First-principles data

According to the study of a defect (r²SCAN+rVV10, against HSE06's band edges), a H interstitial defect in ordered Cd0.5Zn0.5Te in Pna2_1 has an energy of formation of the defect with the Fermi energy at the gap centre, in the growth limit that favours it of 2.14 eV.
At the the study of a defect (r²SCAN, against HSE06's band edges) level, As on Se's site in Zn2Al2Se5 in C2 shows an energy of formation of the defect with the Fermi energy at the gap centre, in the growth limit that favours it of 1.08 eV.